DFT results

| Crystal | Space group | System | Method | Calculated energy gap [eV] | measured |
|---|---|---|---|---|---|
| TlHCl | No. 139 | - | MN15-L | 3.28 | - |
| CuAl | No. 221 | - | rSCAN | 0.00 | CuAl (body-centered orthorhombic): band gap 0 eV (metallic, no gap) |
| ZnInAlS4 | No. 82 | biaxially strained by +3% in the (100) plane | DD-RSH-CAM | 3.77 | - |
| Mg4Te5O3 | R3 | - | DFT-PBEsol | 0.20 | - |
| Li2MgGeTe4 | No. 82 | +2% biaxial strain in (001), no Poisson relaxation | r2SCANh | 1.97 | - |
| MgIn2SnAs4 | No. 121 | - | DFT-HSE06 | 0.84 | - |
| MnFeNi | Imm2 | - | optB88-vdW | 0.00 | - |
| PtS | No. 84 | uniaxial strain ∥ [110]: -1.5% | r2SCAN+rVV10 | 0.43 | PtS (tetragonal, B17, P42/mmc): band gap 0.64 eV (polycrystal, thermal gap, p-type) |
| InAl4P4Sb | No. 160 | keeping the InAl4P4As lattice | DFT-HSE06 | 0.76 | - |
| Ga2AlAs3 | No. 36 | - | DFT-HSE06 | 1.74 | - |
| CuCdGaS3 | Cm | - | SCAN | 0.50 | - |
| Cu2HfP2 | No. 164 | - | BEEF-vdW | 0.00 | - |